| Compound | Space group | Method | Calculated smallest direct gap [eV] |
|---|---|---|---|
| orthorhombic Au3PS4 | Pmn21, #31 | HSE06 hybrid DFT | 2.339 |